According to transition-state theory on r2SCAN+rVV10, the reaction Ru(EtCp)2 → C14H17Ru* + H* (by C-H scission; Ru(EtCp)2 = bis(ethylcyclopentadienyl)ruthenium) at a full inhibitor layer of FC6H4NH2 (bound by FC6H4NH2 → C6H5NF* + ½ H2; 2.5 per nm²) on pristine Ru(0001) (1.57 nm² cell, gas at 10 Pa) (remark: not checked against measurements; with estimated vibrations) has an activation energy for reaction out of the adsorbed state from the Arrhenius equation at 250 °C of 0.99 eV, a log10 of the first-order pre-exponential factor for reaction of the adsorbed species in s⁻¹ at 250 °C of 12.8, a log10 of the surface reaction rate constant relative to the adsorbed state, k in s⁻¹, T = 250 °C of 3.3, a log10 of the reverse rate constant in s⁻¹ at 250 °C of 4.6 and a log10 of the reaction probability at 250 °C of -7.5.

According to transition-state theory on ωB97M-V//r2SCAN+rVV10, the reaction O-H* + GaCl3 → O-GaCl2* + HCl at a full inhibitor layer of (dimethylamino)trimethylsilane (bound by SiMe3(NMe2) + H* → SiC3H9* + C2H7N; 2.5 per nm²) on amorphous HfO2 with 6.7 OH per nm² (1.19 nm² cell, gas at 10 Pa) (remark: not checked against measurements; from a constrained structure, not a true saddle; one patch of a glass that a learned potential made; the top may be a constrained point on the way into the layer; with estimated vibrations) has an activation energy for reaction out of the adsorbed state from the Arrhenius equation at 250 °C of 1.63 eV, a log10 of the surface reaction rate constant relative to the adsorbed state, k in s⁻¹, T = 250 °C of -2.6 and a log10 of the reaction probability at 250 °C of -1.3.

According to transition-state theory on optB88-vdW//r2SCAN+rVV10, the reaction [C6H6N]* + Ru(acac)2(CO)2 → acac* + [C6H6N]Ru(acac)(CO)2 (Ru(acac)2(CO)2 = bis(acetylacetonato)dicarbonylruthenium) at a full inhibitor layer of aniline (bound by aniline → C6H6N* + ½ H2; 5.4 per nm²), less one molecule per cell, on bare Cu(111) (1.48 nm² cell, gas at 10 Pa) (remark: not checked against measurements; a surface atom is drawn up, over an unknown barrier; an inhibitor lifts off the surface, over an unknown barrier; from a constrained structure, not a true saddle; with estimated vibrations) has an activation energy for reaction out of the adsorbed state from the Arrhenius equation at 250 °C of 2.74 eV, a log10 of the surface reaction rate constant relative to the adsorbed state, k in s⁻¹, T = 250 °C of -13.5 and a log10 of the reaction probability at 250 °C of -25.8.

According to transition-state theory on optB88-vdW//r2SCAN+rVV10, the reaction [C5HF6O2]* + Mo(CO)6 → [C5HF6O2]Mo(CO)5* + CO at a full inhibitor layer of hexafluoroacetylacetone (enol) (bound by Hhfac → C5HO2F6* + ½ H2; 2.8 per nm²) on bare TiN(100) (1.78 nm² cell, gas at 10 Pa) (remark: not checked against measurements; from a constrained structure, not a true saddle; its electronic state is in doubt; with estimated vibrations) has an activation energy for reaction out of the adsorbed state from the Arrhenius equation at 250 °C of 4.97 eV and a log10 of the surface reaction rate constant relative to the adsorbed state, k in s⁻¹, T = 250 °C of -37.3.

At the transition-state theory on r2SCAN+rVV10 level, the reaction HfCl4 → HfCl3* + Cl* at a full inhibitor layer of pinacolborane (bound by HBpin → BC6H12O2* + ½ H2; 2.7 per nm²) on pristine W(110) (1.48 nm² cell, gas at 10 Pa) (remark: not checked against measurements; from a constrained structure, not a true saddle; the inhibitors move aside, over an unknown barrier; the top may be a constrained point on the way into the layer; with estimated vibrations) shows an activation energy for reaction out of the adsorbed state from the Arrhenius equation at 250 °C of 0.81 eV, a log10 of the first-order pre-exponential factor for reaction of the adsorbed species in s⁻¹ at 250 °C of 11.6, a log10 of the surface reaction rate constant relative to the adsorbed state, k in s⁻¹, T = 250 °C of 3.9, a log10 of the reverse rate constant in s⁻¹ at 250 °C of 3.8 and a log10(r_fwd / s⁻¹) per site at 250 °C, reverse reaction neglected of -5.4.

At the transition-state theory on HSE06-D3(BJ)//r2SCAN+rVV10 level, the reaction SiCl4 → SiCl3* + Cl* on clean Si(100)-p(2×2) with buckled dimers (1.18 nm² cell, gas at 10 Pa) (remark: r2SCAN+rVV10 missed its lab check on sticking probabilities; a lower path may exist; the path was followed in a higher electronic state) shows an activation energy for reaction out of the adsorbed state from the Arrhenius equation at 250 °C of 0.34 eV.

At the transition-state theory on rev-vdW-DF2//r2SCAN+rVV10 level, the reaction O-H* + Ru(tmm)(CO)3 → O-Ru(CO)3(tmm·H)* (Ru(tmm)(CO)3 = tricarbonyl(trimethylenemethane)ruthenium) at a full inhibitor layer of (tert-butyl)(dimethylamino)dimethylsilane (bound by SiMe2(tBu)(NMe2) + H* → SiC6H15* + C2H7N; 0.7 per nm²) on methylated amorphous SiO2 (a model of SiOCH), with 2.8 Si-CH3 and 1.4 OH per nm² (1.45 nm² cell, gas at 10 Pa) (remark: not checked against measurements; one patch of a glass that a learned potential made; the slab may have a lower form; with estimated vibrations) shows an activation energy for reaction out of the adsorbed state from the Arrhenius equation at 250 °C of 1.81 eV, a log10 of the surface reaction rate constant relative to the adsorbed state, k in s⁻¹, T = 250 °C of -4.3, a log10 of the reverse rate constant in s⁻¹ at 250 °C of 5.2 and a log10(r_fwd / s⁻¹) per site at 250 °C, reverse reaction neglected of -13.8.

At the transition-state theory on rev-vdW-DF2//r2SCAN+rVV10 level, the reaction Ta(NtBu)(NMe2)3 → Ta(NtBu)(NMe2)2* + NMe2* (Ta(NtBu)(NMe2)3 = (tert-butylimido)tris(dimethylamido)tantalum) at a full inhibitor layer of aniline (bound by aniline → C6H6N* + ½ H2; 2.6 per nm²), less one molecule per cell, on pristine Mo(110) (1.54 nm² cell, gas at 10 Pa) (remark: not checked against measurements; from a constrained structure, not a true saddle; its electronic state is in doubt; with estimated vibrations) shows an activation energy for reaction out of the adsorbed state from the Arrhenius equation at 250 °C of 0.45 eV, a log10 of the surface reaction rate constant relative to the adsorbed state, k in s⁻¹, T = 250 °C of 5.4 and a log10(r_fwd / s⁻¹) per site at 250 °C, reverse reaction neglected of -2.3.

According to transition-state theory on optB88-vdW//r2SCAN+rVV10, the reaction Ru(C5H5)(CO)2* + H2 → RuH(C5H5)(CO)2* + H* (with that H on an atom that held the fragment) on a-TiO₂, 4.1 OH·nm⁻², with O-Ru(C₅H₅)(CO)₂* from CpRu(CO)2Et (O-H* + RuCpEt(CO)2 → O-Ru(C₅H₅)(CO)₂* + C₂H₆) (1.46 nm² cell, gas at 10 Pa) (remark: not checked against measurements; one patch of a glass that a learned potential made) has an activation energy for reaction out of the adsorbed state from the Arrhenius equation at 250 °C of 1.29 eV, a log10 of the surface reaction rate constant relative to the adsorbed state, k in s⁻¹, T = 250 °C of -0.7 and a log10(r_fwd / s⁻¹) per site at 250 °C, reverse reaction neglected of -8.4.

According to transition-state theory on rev-vdW-DF2//r2SCAN+rVV10, the reaction RuCpEt(CO)2 → C9H9O2Ru* + H* (by C-H scission; RuCpEt(CO)2 = dicarbonyl(cyclopentadienyl)(ethyl)ruthenium) on model Ru native oxide: disordered RuO₂ overlayer on Ru(0001), 3.8 OH per nm² (1.57 nm² cell, gas at 10 Pa) (remark: this method missed its lab check on sticking probabilities; its electronic state is in doubt; one patch of a glass that a learned potential made) has an activation energy for reaction out of the adsorbed state from the Arrhenius equation at 250 °C of 0.48 eV, a log10 of the surface reaction rate constant relative to the adsorbed state, k in s⁻¹, T = 250 °C of 8.5, a log10 of the reverse rate constant in s⁻¹ at 250 °C of 3.6 and a log10(r_fwd / s⁻¹) per site at 250 °C, reverse reaction neglected of 1.4.

According to transition-state theory on HSE06-D3(BJ)//r2SCAN+rVV10, the reaction O-H* + Hf(NMe2)4 → O-Hf(NMe2)3* + HNMe2 (Hf(NMe2)4 = tetrakis(dimethylamido)hafnium) at a full inhibitor layer of 3-hexyne (bound by hexyne + H* → C6H11*; 2.8 per nm²), less one molecule per cell, on wurtzite CoO(0001) with 5.7 bridging OH per nm² (a model of cobalt's native oxide) (1.40 nm² cell, gas at 10 Pa) (remark: not checked against measurements; from a constrained structure, not a true saddle; the top may be a constrained point on the way into the layer; with estimated vibrations) has an activation energy for reaction out of the adsorbed state from the Arrhenius equation at 250 °C of 0.75 eV, a log10 of the surface reaction rate constant relative to the adsorbed state, k in s⁻¹, T = 250 °C of 4.9, a log10 of the reverse rate constant in s⁻¹ at 250 °C of 3.6 and a log10 of the reaction probability at 250 °C of -6.2.